DFT results

amorphous In-Ga-Zn oxide (In:Ga:Zn = 3:1:1), O atom (neighbours Zn at 1.94 Å (which has 3 O), Zn at 2.10 Å (4 O), In at 2.11 Å (5 O), In at 2.12 Å (5 O); 3.13 Å from the defect) at an O vacancy holding one H (charge +1; as H on metal; the missing O was bonded to 3 In and 1 Zn; nearest metals In at 2.1 Å, In at 2.2 Å, Zn at 2.6 Å, In at 2.7 Å and Zn at 2.9 Å) by LAK ΔSCF on r2SCAN geometries (remark: not checked against measurements; a learned potential made the glass; without the cell's charged background, about 0.2 eV higher per unit of positive charge) -> core-level O 1s binding-energy shift (relative to its element's mean in the defect-free film) 0.48 eV